Calculated properties

crystal, symmetry, theory, remark, "E_mix (ref. AsS and AsO, both C2/m) [meV atom⁻¹]"
As2OS, "P-1, #2", HSE06+D3(BJ), doubtful: the cell and its end members may not have kept one structure, 32.56